Simulation summary

compound, space group, system, theory, remark, result
non-crystalline InGaZnO4, -, "O atom (bonded to 1 Ga and 2 Zn; 3.43 Å from the defect) at an O vacancy (charge 0; the missing O was bonded to 1 Ga and 2 Zn; nearest metals Zn at 1.8 Å, Zn at 2.4 Å, Ga at 3.5 Å, Zn at 3.6 Å and Zn at 3.6 Å)", HSE06 on r2SCAN geometries, such values missed their lab check; a learned potential made the glass; it may ionize in a larger cell; includes a lasting rearrangement of the glass, quadrupole coupling C_Q of ¹⁷O 4.48 MHz
cluster of 2 Ta atoms on a WSe2 monolayer, -, non-reacted adsorption configuration, r2SCAN+rVV10, "this method missed its lab check; rests on an intact structure that is metastable against reacting with the surface; the heaped form may be barely stable, or a saddle; the flat form isn't level", energy of the heaped or upright form less the flat-lying form 1.01 eV
oxygen vacancy in TaN(001)/amorphous Al2O3/TaN(001) capacitor stack with 4.8 nm⁻² of additional oxygen, -, "interface #2, 3.7 Å from the electrode's outermost atomic layer, in amorphous Al2O3, CN = 3 (Al), 8.0×10¹³/cm²", HSE06, one site in one model; includes a wider rearrangement of the stack; another form of the defect shifts it differently; only its sign was checked against measurements, shift of the electron barrier (positive if the effective work function rises) -0.46 eV
a shorted capacitor of polar (Pca21) HfO2 (001) between Mo-ended MoN(0001) electrodes, -, "8 cation planes thick, NiAs-type MoN strained to fit the film, abrupt single-domain model, polarization counted from cubic fluorite, planes counted from the interface that the polarization points away from", r2SCAN+rVV10, not checked against measurements; the electrode is strained by up to 5.7%, density of states at the Fermi level in cation plane 7 0.0046 per eV per cation; density of states at the Fermi level in cation plane 8 0.11 per eV per cation
N occupying the oxygen site in amorphous 3:1:1 In-Ga-Zn oxide, -, "O site with Zn–O = 2.07 Å and In–O = 2.12, 2.16, 2.22 Å before defect formation", HSE06, "a learned potential made the glass; not checked against measurements, and a related check on crystals missed; the RPA puts such levels lower in energy; one site in one model", transition level below conduction band (+1/-1) 0.83 eV
h-boron nitride, P63/mmc, magnesium at the boron position, G0W0 from r2SCAN + r2SCAN+rVV10 relaxation energies, the host's gap may be too narrow; not converged with the cell's size; not checked against measurements, transition level above valence band (0/-1) 2.35 eV
elementary step *HCO → *CO + *H over Sc/Si-terminated ScSi(010) (lattice parameters ordered c < a < b), -, -, optB88-vdW//rev-vdW-DF2, the same calculation in rev-vdW-DF2 missed its lab check; the program warned about an electronic state, activation barrier from the adsorbed reactant 0.67 eV
In-doped polar orthorhombic ZrO2 (Pca2₁) with In on 6.25% of cation sites and charge-compensating vacancies on 1.56% of O sites, -, "fully relaxed Zr30In2O63 supercell, one special quasi-random structure", HSE06, not checked against measurements, mean optical permittivity 4.63